[HSE06-D3(BJ)//r2SCAN+rVV10 with a ωB97M-V cluster correction] H-Si(100) surface (2×1, 1 H on each dimer atom), etch step (*Si)2(*SiH)SiBr + H2O(g) → (*Si)2SiBr(OH) + *SiH2 (H2O breaking the Si-Si dimer bond), 1.18 nm² cell (remark: r2SCAN+rVV10 missed its lab check on barriers): intrinsic activation barrier (referenced to the adsorbed reactants) = 1.52 eV, transition state energy E_TS referenced to the free reactants = 1.27 eV, reverse barrier = 2.17 eV, overall energy barrier (largest rise from any state to a later one) = 1.52 eV
[RPBE//r2SCAN+rVV10] aminated monoclinic HfO₂(001), with 3.8 bridging NH₂ and 3.8 bridging OH per nm², etch step *Hf + *NH2 + HCl(g) + H2O(g) → *Hf-Cl + H2O(g) + NH3(g) (HCl turning NH2 into NH3, with H2O as the proton's relay), 1.06 nm² cell (remark: not checked against measurements; a barrierless path may exist; a lower path may exist; the barrier may be largely the molecule's release from another site; the surface is metastable, as it has a lower form): ΔE‡ relative to the adsorbed state = 0.40 eV, apparent activation barrier relative to the separated reactants = 0.29 eV, reverse barrier from the adsorbed products = 1.21 eV
[r2SCAN on r2SCAN+rVV10 geometries] vitreous Hf₂Si₂O₅N₂, reaction Si-N + H2O → Si-OH + H-N of one molecule with one Si-N bond, at the bond with the lowest transition state found (remark: barely checked against measurements; a learned potential made the glass; probably about 0.2 eV too low, to judge by coupled cluster on molecules; the search is unsure in glasses with a metal): E_a (from the molecule's lowest state next to the bond) = 0.17 eV
[ωB97M-V//r2SCAN+rVV10] amorphous Al₂O₃ surface with an OH density of 7.2 nm⁻², reaction OH* + benzotriazole → C6H4N3* + H2O, 1.11 nm² cell (remark: r2SCAN+rVV10 missed its lab check on barriers; a higher saddle may lie on the way; includes a surface proton's move; one patch of a glass that a learned potential made; other bonds change too; the slab has a lower form): ΔE‡ (from the adsorbed state) = 0.57 eV
[r2SCAN+rVV10] bare Ge(100), with buckled dimers (p(2×2)), etch step COF2(g) → COF (on 1 Ge) + F (on 1 Ge) (COF2 breaking its C-F bond), 1.28 nm² cell (remark: not checked against measurements): intrinsic activation barrier (referenced to the adsorbed reactants) = 0.26 eV, transition state energy E_TS referenced to the free reactants = -0.31 eV, reverse barrier = 1.64 eV, overall energy barrier (largest rise from any state to a later one) = 0.26 eV
[rev-vdW-DF2//r2SCAN+rVV10] SiO₂(101) surface in the α-cristobalite phase with a silanol number of 4.9 OH/nm² (single silanols), etch step (*O)3SiH + HF(g) → (*O)2SiHF + *OH (HF breaking the Si-O back bond), 1.63 nm² cell (remark: r2SCAN+rVV10 missed its lab check on barriers): intrinsic activation barrier (referenced to the adsorbed reactants) = 1.40 eV, transition state energy E_TS referenced to the free reactants = 0.76 eV, reverse barrier = 0.64 eV
[optB88-vdW//r2SCAN+rVV10] bare Mo(110), reaction Hf(OtBu)4 → C16H35HfO4* + H* (by C-H scission; Hf(OtBu)4 = tetrakis(tert-butoxo)hafnium), 1.54 nm² cell (remark: r2SCAN+rVV10 missed its lab check on barriers): ΔE‡ (from the adsorbed state) = 0.74 eV, ΔE_TS (vs. separated reactants) = -2.08 eV
[r2SCAN+rVV10] β-phase Si₃N₄(0001) with surface group densities of 6.0 nm⁻² (NH₂) and 6.0 nm⁻² (NH), reaction N-AlMe2* + NH3 + NH3 → N-AlMe(NH2)* + CH4 + NH3 (co-reactant's ligand exchange; following N-H* + AlMe3 → N-AlMe2* + CH4; the grafted Al is bonded to one N and two NH2 of the surface), 1.50 nm² cell (remark: this method missed its lab check on barriers): transition-state energy relative to the adsorbed state = 1.53 eV, relative energy of the transition state (zero = separated reactants) = 0.76 eV
[rev-vdW-DF2//r2SCAN+rVV10] clean Si(001)-2×1 with +3.0% in-plane biaxial strain, reaction Ge (adatom) + Si (top layer) → Ge (top layer) + Si (adatom) (an adatom's exchange into the top layer), 2.51 nm² cell (remark: not checked against measurements; a bare dimer is flat rather than buckled in some state; its electronic state is in doubt; on this stretched face a flat dimer may be lower): reaction barrier referenced to the starting point of the path = 1.29 eV, reverse barrier = 0.51 eV, overall energy barrier (largest rise from any state to a later one) = 1.47 eV
[rev-vdW-DF2 on r2SCAN+rVV10 geometries] hydrogenated amorphous silicon carbonitride (SiCN:H) with 39% H (modelled as Si36N22C28H54), reaction Si-CH3 + H2S → Si-SH + CH4 of one molecule with one Si-CH3 bond, at the bond with the lowest transition state found (remark: barely checked against measurements; the glass is a bond-switching model; probably about 0.2 eV too low, to judge by coupled cluster on molecules; a higher saddle may lie on the way): E_a (from the molecule's lowest state next to the bond) = 1.54 eV
[HSE06-D3(BJ)//r2SCAN+rVV10] hydroxylated m-ZrO₂(1̄11) surface (4.5 bridging OH/nm²), reaction Hf(NO3)4 → Hf(NO3)3* + NO3*, 1.33 nm² cell (remark: r2SCAN+rVV10 missed its lab check on barriers; a higher saddle may lie on the way; includes a rearrangement of the surface; the adsorbed molecule has a nearly broken bond): ΔE‡ (from the adsorbed state) = 0.69 eV
[r2SCAN+rVV10] otherwise H-passivated 4H-SiC(0001) surface with bilayer-high steps, reaction CH3Cl(g) → CH3* + Cl* (dissociative adsorption; CH3 goes to the C atom and Cl to the Si atom) at an atom of a step's edge and a top atom bonded to it (bare C and bare Si), 2.62 nm² cell (remark: this method missed its lab check on barriers): transition-state energy relative to the adsorbed state = 0.78 eV, relative energy of the transition state (zero = separated reactants) = -0.06 eV, reverse barrier = 3.68 eV